[HSE06] CsRbK2Au2Bi2 [Pm] (remark: doubtful: it includes the strain energy of another functional's geometry): energy of mixing from CsK3Au2Bi2 and CsRb3Au2Bi2 in the Pm structure = 5.132 meV/atom